Simulation summary

Crystal	Symmetry	Theory	Remark	Absorption threshold for vertical transitions at α = 1 μm⁻¹ [eV]	Calculated absorption threshold measured from the band-gap energy [eV]	Absorption threshold for vertical transitions at α = 10 μm⁻¹ [eV]	Linear absorption coefficient (direct transitions, 589 nm) [per μm]	Photovoltaic efficiency limit of a 0.5 μm film from direct optical transitions [%]
pyrophyllite dehydroxylate (Al2Si4O11)	-	r2SCAN+rVV10 shifted to the HSE06 gap	-	6.66	0.55	9.03	0.00	0.0
K4Tb3ErS8	R-3m	r2SCAN+rVV10 shifted to the HSE06 gap	4f levels left out	3.86	0.66	3.96	0.00	0.2
magnesium metavanadate	Amm2	r2SCAN shifted to the HSE06 gap	-	3.87	0.21	4.23	0.00	0.2
W2InScO8	P-3m1	r2SCAN+U shifted to the HSE06 gap	-	4.47	0.13	5.16	0.00	0.0
SrHgNiF6	P-31c	r2SCAN+U shifted to the HSE06 gap	-	4.72	0.57	6.28	0.00	0.0
Ca2NaAtO6	P21/c	r2SCAN shifted to the HSE06 gap	-	3.52	0.39	3.72	0.00	1.3
RbMgPuCl6	P-31c	r2SCAN+rVV10 shifted to the HSE06 gap	-	5.96	2.34	6.33	0.00	0.1
terbium aluminium borate	R32	r2SCAN shifted to the HSE06 gap	4f levels left out	7.50	0.07	8.17	0.00	0.0
C12H10N10Zn	P-1	r2SCAN+rVV10 shifted to the HSE06 gap	-	4.41	0.09	4.75	0.00	0.0
SmNdO2Se	P3m1	r2SCAN shifted to the HSE06 gap	4f levels left out	4.08	0.96	4.62	0.00	0.1
C14H13NO7	P21	r2SCAN+rVV10 shifted to the HSE06 gap	-	3.45	0.06	3.45	0.00	1.4
CaTlSBr	R3m	r2SCAN+rVV10 shifted to the HSE06 gap	-	3.83	0.76	3.95	0.00	0.4